Simulation summary

DFT-r2SCAN gives an O vacancy near the interface of monoclinic ZrO₂(001) on amorphous SiO₂ (1.8 Å into the monoclinic ZrO₂ layer from interface 2, 3-fold coordinated by Zr) (remark: one site in one model; not converged with the cell's size; the same calculation in HSE06 missed its lab check) a CTL (+2/+1) relative to the m-ZrO₂ VBM of 3.45 eV.